First-principles data

crystal  space group  case  method  result
Pd3Te2  I4132  -  DFT (r2SCAN)  bulk modulus B 95 GPa
PtNi2Co3  C2  -  DFT (r2SCAN)  modulus of rigidity (G) 85 GPa; E 226 GPa
Sn2AuPd5  P4/mmm  (112) slab, slab: large  DFT (r2SCAN)  H adsorption energy (r2SCAN) -0.60 eV; S adsorption energy (r2SCAN) -0.76 eV; E_ads(H) − E_ads(S) (r2SCAN) 0.16 eV
AlInS3  P31c  -  hybrid DFT (HSE06)  theoretical E_g^dir 2.76 eV
OsCo2Ge4Te2  Pc  -  DFT (r2SCAN)  net magnetization 0.00 Bohr magnetons per atom
MgLiRb3Cl6  R-3c  -  r2SCAN+rVV10  modulus of rigidity (G) 10 GPa; E 26 GPa
WSi2O7  P4bm  -  DFT (r2SCAN)  V/N 15.0 Å3/atom
VW8In  R3m  -  DFT (r2SCAN)  ΔE_f 0.11 eV/atom
CrAlO3  P6_3/mmc  -  DFT (r2SCAN)  density ρ 4.46 g/cm³; energy relative to the most stable decomposition products 38 meV per atom; E_coh 5.95 eV/atom
PtNa2O2  Immm  point defect N_O  the study of a defect (r2SCAN, against HSE06's band edges)  defect formation energy E_f (E_F at midgap, most favorable chemical potentials) 1.95 eV
Hg10MgSrSe4S8  P1  spin-paired calculation  r2SCAN+rVV10  ΔE_f -0.48 eV/atom
TaTi3Ba2As4O2  Cmmm  -  DFT (r2SCAN)  ΔE_f -1.69 eV/atom